Computed values

Task: estimate the r2SCAN+rVV10 result for K2Pb2USe6 (space group C2/m, #12).
Answer: average partial charge on potassium by Bader partitioning 0.81 e, average partial charge on lead by Bader partitioning 0.96 e, average partial charge on uranium by Bader partitioning 1.99 e and average partial charge on selenium by Bader partitioning -0.92 e

Q: What does r2SCAN+rVV10 give for C<sub>14</sub>H<sub>14</sub>ClNO<sub>6</sub> (space group P-1)?
A: The average partial charge on carbon by Bader partitioning is 0.48 e, the average partial charge on hydrogen by Bader partitioning is 0.15 e, the average partial charge on oxygen by Bader partitioning is -1.20 e, the average partial charge on nitrogen by Bader partitioning is -1.37 e and the average partial charge on chlorine by Bader partitioning is -0.27 e.

Task: estimate the DFT (r2SCAN) result for LaRhIn4 (space group Pmma).
Answer: average partial charge on lanthanum by Bader partitioning 1.38 e, average partial charge on rhodium by Bader partitioning -1.06 e and average partial charge on indium by Bader partitioning -0.08 e

Q: What does DFT (r2SCAN) give for W2C (space group P-31m)?
A: The average partial charge on tungsten by Bader partitioning is 0.88 e and the average partial charge on carbon by Bader partitioning is -1.76 e.